[r2SCAN+D3(BJ)] Pt5S5Se3Te2 (P3m1): density of states within about 0.4 eV of the Fermi level = 0.252 states/eV per atom
[DFT (PBEsol)] In2GaSb3 (C2/m), Cd substituting for Ga, 1 in 4: density of states within about 0.4 eV of the Fermi level = 0.390 states/eV per atom
[DFT-LDA] Ni3Cu2Al (P-3), neutral H interstitial, 36-atom cell: density of states within about 0.4 eV of the Fermi level = 0.815 states/eV per atom
[N12] Ta2Si (I4/mcm), magnesium at the tantalum position, substituted fraction x = 1/16: density of states within about 0.4 eV of the Fermi level = 0.574 states/eV per atom
[HISS] NiAu7 (Fm-3m), neutral Au interstitial, 32-atom cell (remark: doubtful: the average over energy may be far from the value at the Fermi level itself, and can even change the other way): density of states within about 0.4 eV of the Fermi level = 0.252 states/eV per atom
[AM05] NbVAl6 (P4/mmm), tungsten at the vanadium position, substituted fraction x = 1/4: density of states within about 0.4 eV of the Fermi level = 0.261 states/eV per atom
[r2SCAN+rVV10] WV3SeTe7 (Cm), neutral tellurium vacancy (site 5 of 7), supercell size: 36 atoms: density of states within about 0.4 eV of the Fermi level = 0.294 states/eV per atom, spin polarisation near the Fermi level = 43.32 %, net spin moment of the cell = 11.01 μB, largest spin moment on one atom = 1.833 μB
[SCAN] ordered Ge0.125Si0.875 (R-3m), antimony at the silicon position (next to 6 Si), substituted fraction x = 1/28: density of states within about 0.4 eV of the Fermi level = 0.435 states/eV per atom
[HSE06 hybrid DFT] HfTaGaC (P-3m1), indium at the gallium position, substituted fraction x = 1/8: density of states within about 0.4 eV of the Fermi level = 0.251 states/eV per atom
[r2SCAN meta-GGA] Pt2CuAl (P4/mmm), mercury at the aluminum position, substituted fraction x = 1/8: density of states within about 0.4 eV of the Fermi level = 0.228 states/eV per atom
[r2SCAN+SOC] Hf5NbN6 (R32), tin at the hafnium position (site 2 of 2), 10% Sn substitution: density of states within about 0.4 eV of the Fermi level = 0.281 states/eV per atom
[r2SCAN meta-GGA] Ca3Cu2Ni2As4 (P-3m1), neutral copper vacancy, supercell size: 33 atoms: density of states within about 0.4 eV of the Fermi level = 0.412 states/eV per atom
[r2SCAN meta-GGA] Ba2UCoS6 (Fm-3m): density of states within about 0.4 eV of the Fermi level = 0.209 states/eV per atom, spin polarisation near the Fermi level = 55.14 %, largest spin moment on one atom = 1.220 μB
[r2SCAN meta-GGA] Ti5Nb (P2/m): density of states within about 0.4 eV of the Fermi level = 1.435 states/eV per atom, shear modulus (Hill average) = 24.67 GPa, Young's modulus (Hill average) = 69.36 GPa, Poisson's ratio (Hill average) = 0.406, longitudinal speed of sound in a polycrystal = 5.427 km/s, transverse speed of sound in a polycrystal = 2.164 km/s
[r2SCAN meta-GGA] Zr10Si7 (P-31m), Sn substituting for Si (6-fold site), 1 in 21: density of states within about 0.4 eV of the Fermi level = 0.575 states/eV per atom
[DFT (PBEsol)] Ta4Co3Ir3Al6 (Fmm2): density of states within about 0.4 eV of the Fermi level = 0.836 states/eV per atom, spin polarisation near the Fermi level = -2.81 %, largest spin moment on one atom = 0.596 μB, energy of mixing from Ta2Co3Al3 and Ta2Ir3Al3 in the P-4m2 structure = 1.332 meV/atom
[N12] ZrNiPt7 (Fmm2): density of states within about 0.4 eV of the Fermi level = 0.953 states/eV per atom, spin polarisation near the Fermi level = -7.67 %, largest spin moment on one atom = 0.269 μB
[OFR2] Ba2HfTaO6 (Fm-3m), cesium at the barium position, substituted fraction x = 1/8: density of states within about 0.4 eV of the Fermi level = 0.172 states/eV per atom
[HSE06 hybrid DFT] TaRuPt2 (P4/mmm), Mo substituting for Ta, 1 in 8: density of states within about 0.4 eV of the Fermi level = 0.453 states/eV per atom
[AM05] Mg2NbIn (P4/mmm), neutral indium vacancy, supercell size: 32 atoms: density of states within about 0.4 eV of the Fermi level = 0.491 states/eV per atom
[HSE06 hybrid DFT] Ni8AgCu3Sn4 (P4/mmm), gallium at the tin position (next to 4 Ag, 2 Cu and 8 Ni), substituted fraction x = 1/8: density of states within about 0.4 eV of the Fermi level = 0.379 states/eV per atom
[HSE06 hybrid DFT] MnCoFe3Ni3 (I4mm): density of states within about 0.4 eV of the Fermi level = 0.290 states/eV per atom, spin polarisation near the Fermi level = -27.17 %, largest spin moment on one atom = 3.890 μB
[DFT-LDA] Mg3La4Co2 (P2/m), neutral magnesium vacancy (10-fold site), supercell size: 36 atoms: density of states within about 0.4 eV of the Fermi level = 0.938 states/eV per atom
[vdW-DF-cx] ScTiIr (P31m): density of states within about 0.4 eV of the Fermi level = 1.077 states/eV per atom
[DFT (PBEsol)] L12 TaCo3 (Pm-3m): density of states within about 0.4 eV of the Fermi level = 1.090 states/eV per atom
[r2SCAN meta-GGA] Ta2CoAl3 (R-3m): density of states within about 0.4 eV of the Fermi level = 0.732 states/eV per atom
[HLE17] β-Ta2N, cadmium at the tantalum position, substituted fraction x = 1/18: density of states within about 0.4 eV of the Fermi level = 0.382 states/eV per atom
[OFR2] 1T-NbSe2, yttrium at the niobium position, substituted fraction x = 1/9: density of states within about 0.4 eV of the Fermi level = 0.543 states/eV per atom
[r2SCAN+rVV10] Co8NiAg (P3m1), Pt substituting for Co (site 5 of 8), 12.5% Pt: density of states within about 0.4 eV of the Fermi level = 0.745 states/eV per atom, spin polarisation near the Fermi level = -62.89 %, net spin moment of the cell = 13.86 μB, largest spin moment on one atom = 2.075 μB
[r2SCAN meta-GGA] HfCoSi (Pnma), tungsten at the hafnium position, 25% W substitution: density of states within about 0.4 eV of the Fermi level = 0.550 states/eV per atom
[LDA+U+SOC] NdRhSi3 (I4mm), germanium at the silicon position (4-fold site), 16.7% Ge substitution: density of states within about 0.4 eV of the Fermi level = 0.319 states/eV per atom, net spin moment of the cell = 5.954 μB, largest spin moment on one atom = 2.819 μB, largest orbital moment on one atom, in size = 3.138 μB
[DFT (PBEsol)] CdO (Fm-3m): density of states within about 0.4 eV of the Fermi level = 0.272 states/eV per atom, highest zone-centre vibration of the computed cell = 381.0 cm⁻¹